Calculated properties

| formula | space group | system | experiment | functional | remark | calculated band gap [eV] |
|---|---|---|---|---|---|---|
| NaBiCl6 | R-3m | - | - | r²SCAN | - | 0.68 |
| Ga4Se3S | #186 | at p = 1.5 GPa | - | AK13 | - | 2.19 |
| Hg2SO4 | #13 | - | - | HSEsol | - | 3.01 |
| Hf2Pt2S6TeSe | #1 | - | - | HSE06+D3(BJ) | - | 0.84 |
| Pb2CdS2Se | #44 | - | - | HSE06 | - | 1.03 |
| C16H10ZnN4S4 | #5 | - | - | HSE06+D3(BJ) | - | 3.60 |
| Pt7Co | #139 | - | - | r2SCAN-L | not the ground state | 0.00 |
| SnS | #44 | ε = +2% along [001], all other strain components zero | unstrained SnS (Pnma): band gap = 1.06 eV (single crystal, 300 K, indirect, XPS and IPES) | optB88-vdW | - | 0.00 |